First-principles data

AgReO4 (I41/a, tetragonal) | r2SCAN+rVV10 | ΔHf -1.43 eV/atom [measured: formation enthalpy -736.38 kJ/mol]
spinel Dy2MgS4 | r2SCAN | ΔHf -2.19 eV/atom
Zr2Nb2C3 (R-3m) | r2SCAN | ΔHf -0.82 eV/atom
Zn3In2Te6 (C2, monoclinic) | r2SCAN | ΔHf -0.52 eV/atom
TaMn (Pm-3m, cubic) | r2SCAN | ΔHf -0.13 eV/atom
CuRuO4 (Cmmm, orthorhombic) | r2SCAN | ΔHf -0.86 eV/atom
Ba2MnO3 (C2/c, monoclinic) | r2SCAN+U | ΔHf -2.60 eV/atom
CeIrSi3 (I4mm) | r2SCAN | ΔHf -0.89 eV/atom